Calculated properties

Formula	Space group	System	Method	Remark	Result
tetragonal LaYMg$_5$Cd	P4/mmm	-	HSE06	-	cell volume per atom 25 Å³/atom
orthorhombic HgZn$_2$S$_3$	Pmm2	neutral point defect V$_{\mathrm{Zn}}$ (site 2 of 3), 48 atoms per supercell, pure elements as reference	HSE06	doubtful: it includes the strain energy of another functional's geometry	formation energy 5.2 eV
orthorhombic VCoAs	Pnma	-	GGA-PBEsol	-	net magnetic moment μ 0.3 μB/atom
Mg4ZnGa	P4/mmm	(110) surface, 6.9 Å film	r2SCAN+rVV10	-	calculated bandgap energy 0.0 eV